Computed values

At the hybrid DFT (HSE06) level, YZrAg2 in Amm2 shows a D(E) averaged from about 0.2 eV below to about 0.2 eV above E_F of 0.980 states/eV per atom and a mean carrier speed at the Fermi energy of 2.330 10⁵ m/s.
At the DFT (PBEsol) level, MgLaPt2P2 in P-3m1 shows a C33 of 113.0 GPa, a C44 of 25.39 GPa, a ν_VRH of 0.360, a v_L (polycrystal) of 4.168 km/s, an aggregate shear-wave velocity V_S of 1.950 km/s and a Debye temperature from elastic wave velocities of 247.8 K.
At the DFT (PBEsol) level, LuScO2 in No. 166 (remark: without LO-TO splitting) shows a maximum zone-center phonon frequency (no LO-TO splitting) of 647 cm-1.
According to DFT (LDA), LaRuGeN in No. 129 has a D(E) averaged from about 0.2 eV below to about 0.2 eV above E_F of 0.406 states/eV per atom.
At the BEEF-vdW level, TiSeTe in P63mc (on the lattice of ZrSeTe) (remark: doubtful: the gap is so narrow that the bands may be crossed or inverted) shows a theoretical electronic band gap of 0.0 eV.
According to PET-OMat-S (machine-learned potential), Fe2CrCSn in No. 123 (+3% uniaxial deformation along [001], cell otherwise fixed) has a strain energy per atom of 8.975 meV per atom and an applied uniaxial stress (σ > 0 for tension) of 7.518 GPa.
According to PET-OMat-S (machine-learned potential), Dy4Ni4BiSb3 in No. 215 has a v_L (polycrystal) of 4.256 km/s, an aggregate shear-wave velocity V_S of 2.515 km/s and a Debye temperature from elastic wave velocities of 297.8 K.
At the DFT (PBEsol) level, Mg2CdNd in No. 225 shows a mass density of 5.400 g cm⁻³, a mean nearest-neighbour distance of 3.124 Å, a lattice parameter a of 7.214 Å, an average distance between Mg and its 8 nearest neighbours of 3.124 Å and an average distance between Cd and its 8 nearest neighbours of 3.124 Å.
According to DFT (PBEsol), Co2VSi2 in I4/mmm has a B_0 of 205 GPa.
According to DFT (PBEsol), CsRb2Au3Sb2 in R-3m (on the lattice of CsRb2Au3As2) (remark: doubtful) has an ε(0) of 15.
At the LDA+U level, SnTiO3 in No. 11 shows a directionally averaged hole effective mass (harmonic mean) of 1.253 mₑ.
At the MACE-MPA-0 (machine-learned potential) level, Ti2PdAg in No. 123 shows a cell volume per atom of 16 Å³ per atom.